Relaxed structures from a DFT study of W at the coincidence interface of Cu(111) with two sheets of graphene

They can include metastable forms and reference structures, such as a clean host or a free molecule. Learned potentials proposed many of the starting structures, and made any amorphous part.

A periodic cell (Cu107W), relaxed in r2SCAN+rVV10:
108
Lattice="10.6787 0 0 0 10.6787 0 0 0 10.6787" pbc="T T T"
Cu 0.005 0 -0.001
Cu 3.554 0 0.001
W 7.119 0 0
Cu 1.78 1.782 0
Cu 5.307 1.809 0
Cu 8.928 1.81 0
Cu 0.011 3.572 -0.001
Cu 3.546 3.572 0.001
Cu 7.118 3.563 0.001
Cu 1.779 5.339 0
Cu 5.338 5.339 0.001
Cu 3.547 7.106 0.001
Cu 7.119 7.115 -0.001
Cu 1.779 8.897 0
Cu 5.309 8.869 0
Cu 8.93 8.869 0
Cu 1.778 -0.001 1.783
Cu 5.309 -0.001 1.809
Cu 8.928 0.001 1.809
Cu 0.009 1.787 1.786
Cu 3.549 1.785 1.787
Cu 7.116 1.809 1.809
Cu 1.78 3.564 1.784
Cu 5.332 3.568 1.787
Cu 8.903 3.569 1.785
Cu 0.002 5.339 1.783
Cu 3.555 5.34 1.783
Cu 7.118 5.339 1.781
Cu 1.778 7.117 1.783
Cu 5.333 7.11 1.788
Cu 8.904 7.108 1.786
Cu 0.008 8.893 1.787
Cu 3.549 8.892 1.786
Cu 7.119 8.869 1.81
Cu 0.013 -0.001 3.573
Cu 3.546 -0.001 3.573
Cu 7.118 -0.001 3.564
Cu 1.778 1.784 3.563
Cu 5.332 1.785 3.57
Cu 8.903 1.786 3.568
Cu 0.001 3.563 3.562
Cu 3.555 3.563 3.562
Cu 7.119 3.572 3.572
Cu 1.778 5.34 3.562
Cu 5.336 5.338 3.563
Cu 8.902 5.34 3.564
Cu 0.002 7.116 3.562
Cu 3.557 7.115 3.563
Cu 7.117 7.106 3.573
Cu 1.78 8.893 3.565
Cu 5.333 8.893 3.57
Cu 8.903 8.893 3.568
Cu 1.779 0 5.339
Cu 5.336 0 5.341
Cu 8.901 -0.001 5.338
Cu 0.001 1.784 5.338
Cu 3.555 1.784 5.34
Cu 7.118 1.782 5.339
Cu 1.778 3.564 5.339
Cu 5.336 3.561 5.339
Cu 8.902 3.564 5.34
Cu 0.002 5.341 5.339
Cu 3.557 5.338 5.34
Cu 7.119 5.339 5.339
Cu 1.78 7.115 5.34
Cu 5.335 7.114 5.339
Cu 8.901 7.117 5.34
Cu 0.003 8.894 5.339
Cu 3.558 8.895 5.341
Cu 7.119 8.897 5.34
Cu 0.013 0.001 7.106
Cu 3.546 0 7.106
Cu 7.119 0 7.115
Cu 1.778 1.785 7.114
Cu 5.334 1.785 7.111
Cu 8.904 1.785 7.109
Cu 0.001 3.563 7.115
Cu 3.557 3.563 7.116
Cu 7.12 3.572 7.106
Cu 1.78 5.338 7.117
Cu 5.336 5.339 7.115
Cu 8.901 5.34 7.115
Cu 0.003 7.115 7.117
Cu 3.557 7.115 7.117
Cu 7.119 7.106 7.107
Cu 1.78 8.895 7.115
Cu 5.334 8.892 7.111
Cu 8.905 8.893 7.109
Cu 1.78 0.001 8.896
Cu 5.309 -0.001 8.87
Cu 8.929 0.001 8.87
Cu 0.009 1.786 8.892
Cu 3.55 1.786 8.892
Cu 7.118 1.809 8.869
Cu 1.78 3.562 8.896
Cu 5.333 3.57 8.893
Cu 8.904 3.568 8.891
Cu 0.004 5.338 8.896
Cu 3.557 5.339 8.896
Cu 7.119 5.34 8.898
Cu 1.779 7.114 8.895
Cu 5.335 7.109 8.894
Cu 8.905 7.11 8.892
Cu 0.01 8.894 8.892
Cu 3.55 8.892 8.893
Cu 7.121 8.87 8.87
Cu 8.899 5.339 10.677
Cu 0.013 7.106 10.678

A periodic cell (Cu108W), relaxed in r2SCAN+rVV10:
109
Lattice="10.6787 0 0 0 10.6787 0 0 0 10.6787" pbc="T T T"
Cu 3.526 0.011 0.014
Cu 8.943 1.765 0.015
Cu 0.022 3.521 0.014
Cu 3.733 3.719 0.022
Cu 8.74 8.721 0.022
Cu 1.765 8.933 0.01
W 0.897 0.856 0.906
Cu 3.746 8.715 1.745
Cu 8.944 0.017 1.759
Cu 3.528 1.755 1.762
Cu 7.134 1.775 1.776
Cu 1.772 3.517 1.763
Cu 5.369 3.557 1.801
Cu 8.732 3.726 1.751
Cu 0.008 5.322 1.777
Cu 3.567 5.362 1.801
Cu 7.083 5.377 1.788
Cu 1.786 7.129 1.775
Cu 5.393 7.069 1.786
Cu 8.905 7.088 1.803
Cu 0.023 8.935 1.757
Cu 7.103 8.894 1.801
Cu 5.335 10.674 1.776
Cu 10.283 2.192 2.179
Cu 2.213 10.252 2.196
Cu 0.027 0.012 3.518
Cu 1.772 1.757 3.52
Cu 3.555 3.547 3.547
Cu 8.917 8.907 3.546
Cu 5.372 1.804 3.559
Cu 7.105 3.582 3.584
Cu 5.343 5.333 3.573
Cu 1.812 5.364 3.557
Cu 8.88 5.353 3.584
Cu 3.592 7.096 3.583
Cu 7.13 7.117 3.572
Cu 10.657 7.089 3.557
Cu 5.367 8.868 3.582
Cu 7.1 10.65 3.558
Cu 3.745 0.026 3.736
Cu 8.737 1.751 3.722
Cu 0.036 3.726 3.731
Cu 1.754 8.719 3.735
Cu 0.008 1.775 5.325
Cu 5.343 3.572 5.335
Cu 3.583 5.333 5.334
Cu 7.116 5.345 5.345
Cu 5.356 7.108 5.346
Cu 8.89 7.118 5.335
Cu 7.13 8.879 5.333
Cu 1.785 10.674 5.327
Cu 3.568 1.804 5.364
Cu 7.084 1.787 5.378
Cu 1.813 3.558 5.362
Cu 8.88 3.582 5.356
Cu 10.675 5.378 5.38
Cu 1.795 7.069 5.384
Cu 3.591 8.868 5.358
Cu 10.657 8.893 5.365
Cu 5.39 10.664 5.383
Cu 8.905 10.651 5.362
Cu 1.784 1.775 7.125
Cu 5.385 1.786 7.077
Cu 8.905 1.804 7.089
Cu 3.592 3.582 7.097
Cu 7.126 3.571 7.118
Cu 10.66 3.557 7.089
Cu 5.354 5.346 7.107
Cu 8.888 5.333 7.119
Cu 1.797 5.375 7.077
Cu 3.581 7.117 7.119
Cu 7.117 7.107 7.107
Cu 10.674 7.071 7.075
Cu 1.811 8.893 7.092
Cu 5.343 8.879 7.12
Cu 8.879 8.87 7.098
Cu 0.006 10.675 7.13
Cu 3.565 10.651 7.092
Cu 7.082 10.666 7.072
Cu 8.73 0.027 8.718
Cu 3.726 1.753 8.731
Cu 1.761 3.72 8.727
Cu 0.03 8.72 8.727
Cu 1.766 0.014 8.931
Cu 0.022 1.765 8.932
Cu 7.1 1.804 8.894
Cu 8.915 3.547 8.904
Cu 5.364 3.582 8.87
Cu 7.128 5.332 8.88
Cu 3.591 5.352 8.87
Cu 10.66 5.358 8.894
Cu 1.812 7.089 8.893
Cu 5.344 7.117 8.88
Cu 8.878 7.092 8.869
Cu 3.556 8.906 8.906
Cu 7.108 8.87 8.869
Cu 5.37 10.651 8.895
Cu 2.178 2.179 10.279
Cu 10.269 10.275 10.255
Cu 7.097 3.558 10.649
Cu 8.904 5.36 10.649
Cu 3.567 7.089 10.645
Cu 5.375 8.894 10.646
Cu 5.335 1.774 10.677
Cu 1.786 5.324 10.677
Cu 5.386 5.375 10.665
Cu 0.008 7.122 10.677
Cu 7.084 7.071 10.665
Cu 7.141 10.676 10.675

A periodic cell (C52Cu83W), relaxed in r2SCAN+rVV10 with the first 38 atoms held:
136
Lattice="7.5521 4.3602 0 -7.5521 4.3602 0 0 0 22.0995" pbc="T T T"
C -0.976 0.972 15.995
C 1.734 1.643 15.992
C 3.09 1.979 15.993
C -0.589 2.314 15.988
C 0.766 2.649 15.987
C -2.912 2.985 15.992
C -1.557 3.321 15.987
C 3.477 3.32 15.992
C -5.236 3.655 15.992
C 4.833 3.656 15.995
C -3.881 3.991 15.993
C 1.154 3.991 15.98
C 2.509 4.326 15.987
C -6.204 4.662 15.993
C -1.17 4.662 15.98
C 0.186 4.997 15.978
C 5.22 4.997 15.995
C -3.493 5.333 15.992
C -2.138 5.668 15.987
C 2.897 5.668 15.988
C 4.252 6.003 15.995
C 0.573 6.339 15.98
C 1.929 6.674 15.987
C -1.75 7.01 15.988
C -0.395 7.345 15.987
C -0.008 8.686 15.992
Cu -1.072 1.363 19.25
Cu 5.219 3.543 19.25
Cu 3.962 5.725 19.25
Cu 1.446 1.365 19.251
Cu -4.851 3.544 19.251
Cu -2.331 3.541 19.253
Cu 0.188 3.544 19.256
Cu 2.705 3.545 19.253
Cu -3.59 5.722 19.251
Cu -1.074 5.722 19.256
Cu 1.443 5.726 19.256
Cu 0.183 7.905 19.253
Cu -2.33 2.096 1.233
Cu 0.188 2.095 1.232
Cu 2.702 2.096 1.227
Cu -6.106 4.275 1.23
Cu -3.588 4.275 1.233
Cu -1.071 4.275 1.232
Cu 1.446 4.275 1.234
Cu 3.964 4.275 1.23
Cu 6.48 4.272 1.226
Cu -2.33 6.455 1.232
Cu 0.187 6.455 1.234
Cu 2.708 6.457 1.227
Cu -1.069 1.365 3.278
Cu 1.445 1.373 3.285
Cu 5.224 3.547 3.285
Cu -4.844 3.553 3.284
Cu -2.328 3.551 3.285
Cu 0.188 3.552 3.286
Cu 2.703 3.553 3.285
Cu -3.592 5.734 3.278
Cu -1.069 5.729 3.286
Cu 1.452 5.734 3.278
Cu 3.968 5.732 3.284
Cu 0.189 7.907 3.285
Cu 0.184 0.639 5.333
Cu -3.591 2.824 5.339
Cu -1.073 2.818 5.338
Cu 1.446 2.825 5.341
Cu 3.957 2.825 5.333
Cu -4.853 5.01 5.333
Cu -2.337 5.007 5.338
Cu 0.193 5.008 5.337
Cu 2.709 5.01 5.333
Cu 5.223 4.998 5.331
Cu -1.072 7.184 5.341
Cu 1.452 7.187 5.334
Cu -2.354 2.072 7.391
Cu 0.21 2.073 7.396
Cu 2.707 2.099 7.386
Cu -6.106 4.281 7.374
Cu -3.625 4.275 7.394
Cu 1.482 4.276 7.397
Cu 3.963 4.28 7.372
Cu 6.482 4.282 7.383
Cu -2.343 6.492 7.396
Cu 0.202 6.493 7.397
Cu 2.702 6.46 7.385
W -1.072 4.28 7.508
Cu -1.073 1.382 9.418
Cu 1.471 1.367 9.426
Cu -4.874 3.538 9.427
Cu 2.73 3.537 9.426
Cu 5.227 3.582 9.421
Cu -3.586 5.732 9.425
Cu 1.445 5.734 9.429
Cu 3.935 5.722 9.423
Cu 0.185 7.948 9.426
Cu -2.369 3.536 9.534
Cu 0.217 3.542 9.54
Cu -1.068 5.771 9.54
C 0.335 1.303 12.701
C 1.69 1.639 12.698
C -1.988 1.974 12.7
C -0.633 2.309 12.695
C -4.313 2.646 12.7
C -2.957 2.981 12.692
C 2.078 2.981 12.696
C 3.433 3.317 12.702
C -5.28 3.652 12.697
C -0.246 3.651 12.682
C 1.11 3.987 12.685
C 6.144 3.987 12.706
C -2.57 4.323 12.684
C -1.214 4.658 12.681
C 3.82 4.658 12.707
C -4.894 4.993 12.696
C 5.176 4.993 12.71
C -3.538 5.33 12.688
C 1.497 5.329 12.686
C 2.853 5.665 12.701
C -0.827 6 12.677
C 0.529 6.335 12.683
C -3.152 6.671 12.694
C -1.796 7.007 12.691
C 0.916 7.677 12.695
C -0.053 8.682 12.703
Cu 0.186 0.64 21.283
Cu -3.591 2.818 21.282
Cu -1.075 2.819 21.286
Cu 1.443 2.819 21.284
Cu 3.963 2.817 21.284
Cu -4.848 4.997 21.284
Cu -2.333 4.996 21.287
Cu 0.183 4.997 21.289
Cu 2.701 4.998 21.284
Cu 5.219 5 21.282
Cu -1.074 7.177 21.284
Cu 1.441 7.178 21.285

A periodic cell (C52Cu83W), relaxed in r2SCAN+rVV10 with the first 38 atoms held:
136
Lattice="7.5521 4.3602 0 -7.5521 4.3602 0 0 0 22.0995" pbc="T T T"
C -0.976 0.972 15.995
C 1.734 1.643 15.992
C 3.09 1.979 15.993
C -0.589 2.314 15.988
C 0.766 2.649 15.987
C -2.912 2.985 15.992
C -1.557 3.321 15.987
C 3.477 3.32 15.992
C -5.236 3.655 15.992
C 4.833 3.656 15.995
C -3.881 3.991 15.993
C 1.154 3.991 15.98
C 2.509 4.326 15.987
C -6.204 4.662 15.993
C -1.17 4.662 15.98
C 0.186 4.997 15.978
C 5.22 4.997 15.995
C -3.493 5.333 15.992
C -2.138 5.668 15.987
C 2.897 5.668 15.988
C 4.252 6.003 15.995
C 0.573 6.339 15.98
C 1.929 6.674 15.987
C -1.75 7.01 15.988
C -0.395 7.345 15.987
C -0.008 8.686 15.992
Cu -1.072 1.363 19.25
Cu 5.219 3.543 19.25
Cu 3.962 5.725 19.25
Cu 1.446 1.365 19.251
Cu -4.851 3.544 19.251
Cu -2.331 3.541 19.253
Cu 0.188 3.544 19.256
Cu 2.705 3.545 19.253
Cu -3.59 5.722 19.251
Cu -1.074 5.722 19.256
Cu 1.443 5.726 19.256
Cu 0.183 7.905 19.253
Cu -2.33 2.088 1.232
Cu 0.188 2.088 1.23
Cu 2.706 2.084 1.226
Cu -6.105 4.269 1.232
Cu -3.588 4.267 1.232
Cu -1.067 4.27 1.228
Cu 1.448 4.269 1.234
Cu 3.965 4.268 1.231
Cu 6.478 4.27 1.226
Cu -2.329 6.447 1.23
Cu 0.189 6.448 1.234
Cu 2.706 6.448 1.231
Cu -1.072 1.363 3.284
Cu 1.449 1.357 3.285
Cu -4.845 3.539 3.285
Cu -2.323 3.543 3.276
Cu 0.194 3.541 3.284
Cu 2.709 3.534 3.277
Cu 5.222 3.542 3.284
Cu -3.585 5.716 3.285
Cu -1.066 5.722 3.284
Cu 1.45 5.721 3.285
Cu 3.965 5.721 3.284
Cu 0.185 7.904 3.277
Cu 0.182 0.632 5.332
Cu -3.582 2.814 5.334
Cu -1.064 2.816 5.332
Cu 1.45 2.804 5.333
Cu 3.963 2.804 5.332
Cu -4.846 4.991 5.34
Cu -2.322 4.992 5.333
Cu 0.188 4.99 5.34
Cu 2.705 4.984 5.337
Cu 5.223 4.99 5.338
Cu -1.075 7.176 5.332
Cu 1.44 7.174 5.337
Cu -2.292 2.079 7.392
Cu 0.191 2.084 7.373
Cu 2.708 2.084 7.385
Cu 1.426 4.234 7.395
Cu 3.987 4.234 7.393
Cu -6.117 4.297 7.395
Cu -3.572 4.295 7.396
Cu -1.07 4.262 7.386
Cu 6.485 4.262 7.382
Cu -2.327 6.441 7.373
Cu 0.153 6.437 7.395
W 2.705 6.443 7.504
Cu -1.043 1.338 9.421
Cu 1.453 1.383 9.425
Cu -2.33 3.532 9.426
Cu 0.164 3.523 9.428
Cu 2.71 3.534 9.422
Cu 5.254 3.521 9.42
Cu -3.586 5.741 9.427
Cu -1.089 5.696 9.428
Cu 0.196 7.894 9.42
Cu -4.844 3.568 9.539
Cu 1.419 5.694 9.537
Cu 4 5.692 9.528
C -0.026 0.042 12.703
C 0.362 1.384 12.704
C 1.717 1.719 12.696
C -1.961 2.055 12.712
C -0.606 2.39 12.71
C -4.285 2.726 12.694
C -2.929 3.061 12.705
C 2.104 3.061 12.693
C 3.459 3.396 12.696
C -5.254 3.732 12.685
C -0.219 3.731 12.702
C 1.136 4.067 12.69
C 6.171 4.067 12.71
C -2.543 4.403 12.703
C -1.187 4.738 12.702
C 3.847 4.738 12.699
C -4.867 5.074 12.692
C 5.203 5.073 12.711
C -3.511 5.409 12.697
C 1.523 5.409 12.681
C 2.879 5.745 12.692
C -0.801 6.079 12.697
C 0.554 6.415 12.685
C -3.124 6.751 12.701
C -1.769 7.086 12.705
C 0.942 7.757 12.687
Cu 0.187 0.635 21.283
Cu -3.593 2.814 21.285
Cu -1.075 2.814 21.284
Cu 1.445 2.817 21.286
Cu 3.963 2.815 21.283
Cu -4.849 4.993 21.282
Cu -2.334 4.993 21.285
Cu 0.186 4.995 21.286
Cu 2.702 4.996 21.286
Cu 5.219 4.996 21.281
Cu -1.072 7.174 21.285
Cu 1.444 7.175 21.287

A periodic cell (C52Cu83W), relaxed in r2SCAN+rVV10 with the first 38 atoms held:
136
Lattice="7.5521 4.3602 0 -7.5521 4.3602 0 0 0 22.0995" pbc="T T T"
C -0.976 0.972 15.995
C 1.734 1.643 15.992
C 3.09 1.979 15.993
C -0.589 2.314 15.988
C 0.766 2.649 15.987
C -2.912 2.985 15.992
C -1.557 3.321 15.987
C 3.477 3.32 15.992
C -5.236 3.655 15.992
C 4.833 3.656 15.995
C -3.881 3.991 15.993
C 1.154 3.991 15.98
C 2.509 4.326 15.987
C -6.204 4.662 15.993
C -1.17 4.662 15.98
C 0.186 4.997 15.978
C 5.22 4.997 15.995
C -3.493 5.333 15.992
C -2.138 5.668 15.987
C 2.897 5.668 15.988
C 4.252 6.003 15.995
C 0.573 6.339 15.98
C 1.929 6.674 15.987
C -1.75 7.01 15.988
C -0.395 7.345 15.987
C -0.008 8.686 15.992
Cu -1.072 1.363 19.25
Cu 5.219 3.543 19.25
Cu 3.962 5.725 19.25
Cu 1.446 1.365 19.251
Cu -4.851 3.544 19.251
Cu -2.331 3.541 19.253
Cu 0.188 3.544 19.256
Cu 2.705 3.545 19.253
Cu -3.59 5.722 19.251
Cu -1.074 5.722 19.256
Cu 1.443 5.726 19.256
Cu 0.183 7.905 19.253
Cu -2.331 2.093 1.226
Cu 0.191 2.092 1.232
Cu 2.708 2.091 1.232
Cu -6.103 4.273 1.231
Cu -3.586 4.271 1.232
Cu -1.069 4.272 1.231
Cu 1.449 4.268 1.227
Cu 3.967 4.271 1.229
Cu 6.485 4.272 1.232
Cu -2.323 6.454 1.227
Cu 0.191 6.453 1.234
Cu 2.707 6.452 1.232
Cu -1.071 1.37 3.277
Cu 1.452 1.365 3.285
Cu -4.843 3.547 3.285
Cu -2.328 3.548 3.285
Cu 0.194 3.543 3.285
Cu 2.711 3.542 3.285
Cu 5.231 3.548 3.283
Cu -3.578 5.729 3.276
Cu -1.062 5.727 3.285
Cu 1.452 5.72 3.278
Cu 3.966 5.728 3.284
Cu 0.194 7.907 3.284
Cu 0.186 0.641 5.336
Cu -3.584 2.818 5.34
Cu -1.073 2.819 5.332
Cu 1.452 2.818 5.34
Cu 3.976 2.82 5.333
Cu -4.835 5.002 5.334
Cu -2.319 5.003 5.333
Cu 0.195 4.991 5.334
Cu 2.707 4.992 5.333
Cu 5.222 5.003 5.331
Cu -1.067 7.178 5.339
Cu 1.45 7.171 5.337
Cu -2.321 2.092 7.383
Cu 0.182 2.126 7.394
Cu 2.728 2.124 7.396
Cu -3.546 4.268 7.395
Cu -1.064 4.273 7.375
Cu 1.454 4.274 7.386
Cu 3.972 4.271 7.372
Cu 6.452 4.267 7.391
Cu 0.172 6.423 7.395
Cu 2.732 6.424 7.395
Cu -2.324 6.45 7.386
W -6.099 4.273 7.503
Cu -1.06 1.364 9.417
Cu -2.3 3.528 9.424
Cu 5.211 3.527 9.424
Cu 0.198 3.572 9.425
Cu 2.713 3.572 9.426
Cu -3.579 5.723 9.429
Cu -1.088 5.714 9.429
Cu 1.454 5.726 9.424
Cu 3.997 5.712 9.421
Cu 1.458 1.401 9.537
Cu -4.81 3.527 9.535
Cu 0.166 7.888 9.533
C 0.292 1.381 12.69
C 1.648 1.717 12.682
C -2.031 2.052 12.711
C -0.676 2.387 12.703
C -4.355 2.723 12.692
C -2.999 3.058 12.704
C 2.035 3.059 12.692
C 3.39 3.394 12.702
C -5.323 3.729 12.685
C -0.288 3.729 12.7
C 1.067 4.064 12.696
C 6.1 4.064 12.709
C -2.612 4.4 12.702
C 7.456 4.399 12.696
C -1.257 4.735 12.704
C 3.778 4.736 12.707
C -4.936 5.071 12.685
C 5.133 5.071 12.713
C -3.58 5.406 12.694
C 1.454 5.406 12.692
C 2.809 5.741 12.696
C -0.871 6.077 12.702
C 0.485 6.412 12.693
C -3.194 6.748 12.704
C -1.839 7.083 12.71
C 0.873 7.753 12.688
Cu 0.187 0.636 21.285
Cu -3.592 2.818 21.282
Cu -1.071 2.816 21.284
Cu 1.446 2.815 21.284
Cu 3.962 2.815 21.283
Cu -4.85 4.996 21.285
Cu -2.333 4.995 21.285
Cu 0.186 4.999 21.288
Cu 2.705 4.998 21.284
Cu 5.223 4.995 21.282
Cu -1.072 7.178 21.283
Cu 1.444 7.179 21.287

A periodic cell (C52Cu83W), relaxed in r2SCAN+rVV10 with the first 38 atoms held:
136
Lattice="7.5521 4.3602 0 -7.5521 4.3602 0 0 0 22.0995" pbc="T T T"
C -0.976 0.972 15.995
C 1.734 1.643 15.992
C 3.09 1.979 15.993
C -0.589 2.314 15.988
C 0.766 2.649 15.987
C -2.912 2.985 15.992
C -1.557 3.321 15.987
C 3.477 3.32 15.992
C -5.236 3.655 15.992
C 4.833 3.656 15.995
C -3.881 3.991 15.993
C 1.154 3.991 15.98
C 2.509 4.326 15.987
C -6.204 4.662 15.993
C -1.17 4.662 15.98
C 0.186 4.997 15.978
C 5.22 4.997 15.995
C -3.493 5.333 15.992
C -2.138 5.668 15.987
C 2.897 5.668 15.988
C 4.252 6.003 15.995
C 0.573 6.339 15.98
C 1.929 6.674 15.987
C -1.75 7.01 15.988
C -0.395 7.345 15.987
C -0.008 8.686 15.992
Cu -1.072 1.363 19.25
Cu 5.219 3.543 19.25
Cu 3.962 5.725 19.25
Cu 1.446 1.365 19.251
Cu -4.851 3.544 19.251
Cu -2.331 3.541 19.253
Cu 0.188 3.544 19.256
Cu 2.705 3.545 19.253
Cu -3.59 5.722 19.251
Cu -1.074 5.722 19.256
Cu 1.443 5.726 19.256
Cu 0.183 7.905 19.253
Cu -2.326 2.094 1.23
Cu 0.192 2.094 1.231
Cu 2.713 2.096 1.226
Cu -6.102 4.274 1.232
Cu -3.585 4.274 1.228
Cu -1.068 4.27 1.226
Cu 1.451 4.273 1.229
Cu 3.969 4.274 1.231
Cu 6.485 4.274 1.229
Cu -2.325 6.454 1.232
Cu 0.192 6.454 1.232
Cu 2.705 6.455 1.225
Cu -1.063 1.368 3.282
Cu 1.459 1.373 3.274
Cu -2.322 3.546 3.283
Cu 0.196 3.546 3.284
Cu 5.231 3.55 3.282
Cu -4.843 3.552 3.284
Cu 2.716 3.552 3.282
Cu -3.577 5.73 3.282
Cu -1.063 5.723 3.276
Cu 1.452 5.732 3.284
Cu 3.967 5.733 3.275
Cu 0.195 7.911 3.283
Cu 0.203 0.647 5.33
Cu -3.588 2.823 5.33
Cu -1.063 2.823 5.338
Cu 1.462 2.825 5.331
Cu 3.972 2.822 5.336
Cu -4.834 5.008 5.331
Cu -2.32 4.995 5.33
Cu 0.193 4.996 5.331
Cu 2.708 5.008 5.33
Cu 5.224 5.005 5.332
Cu -1.064 7.175 5.333
Cu 1.453 7.183 5.339
Cu -2.334 2.13 7.39
Cu 0.215 2.13 7.392
Cu 2.716 2.097 7.382
Cu -6.059 4.275 7.394
Cu -3.579 4.278 7.369
Cu -1.06 4.278 7.383
Cu 1.458 4.277 7.371
Cu 3.937 4.272 7.388
Cu -2.342 6.426 7.39
Cu 0.219 6.428 7.394
Cu 2.715 6.458 7.382
W 6.492 4.277 7.496
Cu 1.459 1.374 9.425
Cu -4.811 3.534 9.423
Cu 2.695 3.533 9.424
Cu -2.317 3.581 9.419
Cu 0.197 3.585 9.423
Cu -3.603 5.719 9.425
Cu -1.059 5.736 9.421
Cu 1.485 5.72 9.423
Cu 3.978 5.727 9.415
Cu -1.057 1.414 9.521
Cu 5.202 3.53 9.522
Cu 0.234 7.899 9.528
C 0.283 1.354 12.691
C 1.638 1.69 12.69
C -2.042 2.025 12.701
C -0.686 2.361 12.694
C -4.365 2.697 12.699
C -3.01 3.032 12.701
C 2.025 3.031 12.697
C 3.38 3.367 12.704
C -5.333 3.702 12.688
C -0.298 3.702 12.692
C 1.057 4.038 12.694
C 6.091 4.037 12.703
C -2.622 4.373 12.696
C 7.447 4.373 12.692
C -1.267 4.708 12.691
C 3.767 4.709 12.708
C -4.946 5.044 12.692
C 5.123 5.044 12.709
C -3.591 5.379 12.695
C 1.444 5.379 12.691
C 2.8 5.715 12.7
C -0.88 6.049 12.685
C 0.476 6.385 12.682
C -3.204 6.721 12.698
C -1.848 7.056 12.695
C 0.863 7.727 12.68
Cu 0.185 0.638 21.284
Cu -3.588 2.817 21.282
Cu -1.071 2.815 21.282
Cu 1.445 2.817 21.284
Cu 3.965 2.818 21.282
Cu -4.85 4.997 21.282
Cu -2.331 4.999 21.285
Cu 0.188 4.999 21.286
Cu 2.707 4.997 21.284
Cu 5.222 4.997 21.283
Cu -1.073 7.18 21.286
Cu 1.444 7.18 21.283

A periodic cell (C52Cu83W, net moment 1 μB), relaxed in r2SCAN+rVV10 with the first 38 atoms held:
136
Lattice="7.5521 4.3602 0 -7.5521 4.3602 0 0 0 22.0995" pbc="T T T"
C -0.976 0.972 15.995
C 1.734 1.643 15.992
C 3.09 1.979 15.993
C -0.589 2.314 15.988
C 0.766 2.649 15.987
C -2.912 2.985 15.992
C -1.557 3.321 15.987
C 3.477 3.32 15.992
C -5.236 3.655 15.992
C 4.833 3.656 15.995
C -3.881 3.991 15.993
C 1.154 3.991 15.98
C 2.509 4.326 15.987
C -6.204 4.662 15.993
C -1.17 4.662 15.98
C 0.186 4.997 15.978
C 5.22 4.997 15.995
C -3.493 5.333 15.992
C -2.138 5.668 15.987
C 2.897 5.668 15.988
C 4.252 6.003 15.995
C 0.573 6.339 15.98
C 1.929 6.674 15.987
C -1.75 7.01 15.988
C -0.395 7.345 15.987
C -0.008 8.686 15.992
Cu -1.072 1.363 19.25
Cu 5.219 3.543 19.25
Cu 3.962 5.725 19.25
Cu 1.446 1.365 19.251
Cu -4.851 3.544 19.251
Cu -2.331 3.541 19.253
Cu 0.188 3.544 19.256
Cu 2.705 3.545 19.253
Cu -3.59 5.722 19.251
Cu -1.074 5.722 19.256
Cu 1.443 5.726 19.256
Cu 0.183 7.905 19.253
Cu -2.33 2.096 1.228
Cu 0.186 2.095 1.229
Cu 2.702 2.096 1.229
Cu -6.108 4.277 1.229
Cu -3.59 4.274 1.229
Cu -1.074 4.275 1.23
Cu 1.445 4.276 1.229
Cu 3.961 4.275 1.229
Cu 6.479 4.277 1.228
Cu -2.331 6.455 1.229
Cu 0.185 6.454 1.23
Cu 2.702 6.455 1.229
Cu -1.072 1.368 3.282
Cu 1.443 1.368 3.281
Cu 5.22 3.55 3.28
Cu -4.851 3.551 3.28
Cu -2.334 3.553 3.282
Cu 0.185 3.55 3.276
Cu 2.704 3.552 3.281
Cu -3.595 5.733 3.277
Cu -1.077 5.731 3.281
Cu 1.445 5.731 3.282
Cu 3.965 5.733 3.277
Cu 0.185 7.907 3.277
Cu 0.184 0.637 5.333
Cu -3.591 2.827 5.335
Cu -1.078 2.824 5.323
Cu 1.442 2.824 5.323
Cu 3.955 2.828 5.334
Cu -4.855 5.006 5.335
Cu -2.341 5.009 5.333
Cu 0.182 5.007 5.323
Cu 2.706 5.009 5.332
Cu 5.221 5.006 5.333
Cu -1.077 7.182 5.335
Cu 1.442 7.18 5.335
Cu -2.332 2.102 7.382
Cu 0.183 2.099 7.372
Cu 2.696 2.103 7.381
Cu -6.112 4.273 7.383
Cu -3.6 4.285 7.385
Cu -1.078 4.281 7.372
Cu 1.443 4.282 7.372
Cu 3.965 4.285 7.382
Cu 6.477 4.273 7.382
Cu -2.343 6.463 7.383
Cu 0.183 6.456 7.382
Cu 2.706 6.464 7.385
Cu -1.094 1.347 9.438
Cu 1.455 1.348 9.441
Cu -4.857 3.554 9.429
Cu -2.372 3.555 9.441
Cu 2.729 3.554 9.44
Cu 5.215 3.555 9.425
Cu -3.597 5.735 9.433
Cu 3.956 5.734 9.43
Cu -1.096 5.765 9.441
Cu 1.454 5.762 9.444
Cu 0.181 7.915 9.431
W 0.177 3.557 9.483
C -0.191 3.657 12.629
C 0.391 1.308 12.716
C 1.746 1.645 12.719
C -1.934 1.98 12.711
C -0.579 2.312 12.677
C -4.257 2.652 12.721
C -2.901 2.987 12.711
C 2.134 2.985 12.698
C 3.488 3.322 12.712
C -5.226 3.658 12.723
C 1.167 3.994 12.654
C 6.199 3.993 12.722
C -2.515 4.329 12.698
C -1.161 4.667 12.666
C 3.875 4.664 12.714
C -4.839 4.999 12.723
C 5.231 5 12.722
C -3.483 5.335 12.71
C 1.553 5.337 12.692
C 2.907 5.671 12.715
C -0.772 6.006 12.699
C 0.584 6.341 12.71
C -3.096 6.676 12.71
C -1.74 7.012 12.714
C 0.971 7.682 12.726
C 0.003 8.688 12.729
Cu 0.183 0.639 21.281
Cu -3.595 2.817 21.283
Cu -1.076 2.817 21.282
Cu 1.443 2.817 21.283
Cu 3.96 2.816 21.283
Cu -4.851 4.998 21.283
Cu -2.334 4.997 21.283
Cu 0.183 4.999 21.285
Cu 2.7 4.998 21.283
Cu 5.217 4.997 21.281
Cu -1.076 7.179 21.284
Cu 1.441 7.18 21.285
